- LiNbO2(0001) on a ZnO(11-20) substrate: r2SCAN+rVV10 with HSE06 band edges band offset VBM(LiNbO2) − VBM(ZnO) 2.59 eV, band offset CBM(LiNbO2) − CBM(ZnO) 2.43 eV
- InGaAs2(100) [zincblende (110)] on a PbTe(100) substrate: r2SCAN+rVV10 with HSE06 band edges band offset VBM(InGaAs2) − VBM(PbTe) 0.0132 eV, band offset CBM(InGaAs2) − CBM(PbTe) 0.187 eV